First-principles data

Calculations on Mg<sub>3</sub>Te<sub>2</sub>S in No. 156 with G0W0 with spin-orbit coupling yield a calculated band gap of 3.2 eV.
With DFT (r2SCAN), we obtain for Zr2Ni3Ga5 in Cmc21 a V/N of 15 Å3/atom.
With DFT (r2SCAN), we obtain for Sr<sub>2</sub>Ni<sub>8</sub>P in No. 38 a V/N of 15 Å3/atom.
Calculations on the (111) surface of K3TaTe4 in I-43m with r2SCAN+rVV10 yield an E<sub>surf</sub> of 0.4 J m-2.
With hybrid DFT (HSE06), we obtain for ZnBeTe<sub>2</sub> in No. 115 a calculated direct gap E<sub>g</sub>^dir of 2.81 eV and a calculated band gap with SOC of 2.24 eV.
Calculations on TiTa<sub>4</sub> in No. 166 with DFT (r2SCAN) yield a shear modulus μ of 48 GPa and a Young's modulus E of 133 GPa.
Calculations on NdTa<sub>2</sub>O<sub>6</sub>F in No. 74 with HSE06 under pressure (with r2SCAN's cells and pressures) (remark: 4f levels left out) yield a derivative of the minimum direct HSE06 bandgap with respect to ln V of -4.01 eV.
With PBEsol+DMFT at 600 K with a fixed double counting, paramagnetic, we obtain for ZrTiAs in No. 139 a DMFT spectral gap in the paramagnetic state of 0.0 eV, a DMFT quasiparticle mass enhancement m*/m<sub>b</sub> of 1.21, a DMFT electronic specific heat coefficient per formula unit of 4.4 mJ/(mol K²), a largest equal-time local moment ⟨m_z²⟩^(1/2) from dynamical mean-field theory (DMFT) of 1.65 μB and a largest long-lived local moment of the paramagnet along a single axis from dynamical mean-field theory of 0.20 μB.
Calculations on SrO2 in Immm with DFT (r2SCAN) yield a calculated band gap of 2.7 eV.
Calculations on Mg<sub>2</sub>VO<sub>3</sub> in No. 12 with r2SCAN+U yield a density ρ of 4.28 g cm⁻³ and an energy relative to competing phases of 0 meV per atom.
With DFT (r2SCAN), we obtain for Nb<sub>2</sub>FeB<sub>2</sub> in No. 127 a maximum on-site magnetic moment of 2.34 μB, a μ_0M_s of 0.00 T, an absolute value of the spin polarization at E<sub>F</sub> of 0.00 % and an energy of the lowest non-ferromagnetic order relative to the ferromagnetic state of -50 meV per magnetic atom.
With r2SCAN+rVV10, we obtain for β-MnS in No. 216 an energy of the rocksalt phase relative to this phase of 13 meV per atom.
Calculations on Zr<sub>6</sub>CoAl<sub>2</sub> in No. 189 (species: H2, start: crystal) with DFT-PBEsol yield an energy liberated on incorporation of H<sub>2</sub> of 1.93 eV per molecule and a H<sub>2</sub> uptake by weight in the first reaction step of 1.12 %.
With hybrid DFT (HSE06), we obtain for VMo<sub>2</sub>O<sub>6</sub> in No. 136 a V/N of 11 Å3/atom.
With r2SCAN+U, we obtain for NaYMnWO<sub>6</sub> in No. 4 a bulk modulus B<sub>0</sub> of 134 GPa.
Calculations on MnFeCo<sub>2</sub> in No. 123 with DFT (r2SCAN) yield a shear modulus μ of 125 GPa and a Young's modulus E of 311 GPa.
Calculations on K2NiF4-type Ca<sub>2</sub>GeO<sub>4</sub> with DFT (r2SCAN) yield a shear modulus μ of 96 GPa and a Young's modulus E of 239 GPa.
Calculations on Nb<sub>2</sub>Cr<sub>2</sub>C<sub>3</sub> in No. 12 with DFT (r2SCAN) yield a heat of formation of -0.4 eV per atom.
With DFT (r2SCAN), we obtain for SrMn<sub>2</sub>Sb<sub>2</sub> in No. 139 a V/N of 27 Å3/atom.
Calculations on ordered Mg<sub>0.5</sub>Cd<sub>0.5</sub>SiP<sub>2</sub> in No. 82 with hybrid DFT (HSE06) yield a calculated band gap of 2.1 eV.
Calculations on RbBaSiO<sub>3</sub>(OH) in No. 4 with DFT (r2SCAN) yield a V/N of 16 Å3/atom.
Calculations on Hf5TaOs4 in P4/mmm (compare: mixture) with DFT (LDA) yield a volume V calculated within the local density approximation (LDA) of 16.83 Å3/atom and a LDA formation energy of -0.511 eV per atom.
With r2SCAN+rVV10, we obtain for La<sub>5</sub>SbTe<sub>5</sub> in No. 12 a magnetization M of 0.0 μB/atom.
Calculations on Mn<sub>3</sub>(AsO<sub>4</sub>)<sub>2</sub>(100) surface in No. 14 with r2SCAN+U yield an E<sub>surf</sub> of 0.5 J m-2.